First-principles data

DD-r²SCAN predicts that the point defect Fe_i in beta-silicon nitride (space group P6_3/m) (net spin 3 μB at charge -1 and 2 μB at charge -2, in a metastable form at charge -2) (remark: such values missed their lab check) has a vertical optical emission energy, conduction band to defect, charge -1 before capture of 0.46 eV, an optical ionization energy (vertical) for electron detrapping from charge -2 of 1.85 eV, a vertical optical emission energy, defect to valence band, charge -2 before capture of 5.10 eV and a vertical optical ionization energy, hole to the valence band, initial charge state -1 of 6.49 eV.
DD-r²SCAN predicts that H_i–O_i in IGZO (InGaZnO4) (space group P2/m) (with its cations ordered, net spin 1 μB at charge 0 and 0 μB at charge -1) (remark: one charge is never the lowest (negative U); such values missed their lab check) has a vertical optical emission energy, conduction band to defect, charge 0 before capture of 0.34 eV, an optical ionization energy (vertical) for electron detrapping from charge -1 of 3.30 eV, a vertical optical emission energy, defect to valence band, charge -1 before capture of 0.78 eV and a vertical optical ionization energy, hole to the valence band, initial charge state 0 of 3.74 eV.
DD-r²SCAN predicts that the point defect Ir_Si in low quartz (silica) (net spin 3 μB at charge 0 and 2 μB at charge -1, in a metastable form at charge -1) (remark: such values missed their lab check) has a vertical optical emission energy, conduction band to defect, charge 0 before capture of 3.63 eV, an optical ionization energy (vertical) for electron detrapping from charge -1 of 5.78 eV, a vertical optical emission energy, defect to valence band, charge -1 before capture of 4.80 eV and a vertical optical ionization energy, hole to the valence band, initial charge state 0 of 6.95 eV.
HISS gives interstitial C in monoclinic HfO2 (space group P21/c) (net spin 0 μB at charge +2 and 1 μB at charge +1) (remark: such values missed their lab check) a vertical optical emission energy, conduction band to defect, charge +2 before capture of 0.97 eV and an optical ionization energy (vertical) for electron detrapping from charge +1 of 4.23 eV.
DD-r²SCAN gives the point defect Hg_Ga in gallium nitride (GaN) (net spin 1 μB at charge 0 and 0 μB at charge -1) (remark: such values missed their lab check) a vertical optical emission energy, conduction band to defect, charge 0 before capture of 2.23 eV, an optical ionization energy (vertical) for electron detrapping from charge -1 of 3.13 eV, a vertical optical emission energy, defect to valence band, charge -1 before capture of 0.56 eV and a vertical optical ionization energy, hole to the valence band, initial charge state 0 of 1.46 eV.
HSE06 predicts that the point defect W_Zr in monoclinic zirconia (space group P2_1/c) (net spin 1 μB at charge +1 and 2 μB at charge 0) (remark: the host also self-traps holes; such energies were too low in their lab check) has a vertical optical emission energy, defect to valence band, charge 0 before capture of 2.58 eV and a vertical optical ionization energy, hole to the valence band, initial charge state +1 of 4.51 eV.
HSE06 gives the point defect v_O in sapphire (alumina) (net spin 1 μB at charge +1 and 0 μB at charge 0) (remark: such energies were too low in their lab check) a vertical optical emission energy, conduction band to defect, charge +1 before capture of 2.43 eV, an optical ionization energy (vertical) for electron detrapping from charge 0 of 5.74 eV, a vertical optical emission energy, defect to valence band, charge 0 before capture of 2.37 eV and a vertical optical ionization energy, hole to the valence band, initial charge state +1 of 5.68 eV.
HISS predicts that Sb_Si–v_Si in silicon (Si) (net spin 0 μB at charge +1 and 1 μB at charge 0) (remark: the spin is unsure; such values missed their lab check) has a vertical optical emission energy, conduction band to defect, charge +1 before capture of 0.94 eV, an optical ionization energy (vertical) for electron detrapping from charge 0 of 1.26 eV, a vertical optical emission energy, defect to valence band, charge 0 before capture of 0.16 eV and a vertical optical ionization energy, hole to the valence band, initial charge state +1 of 0.47 eV.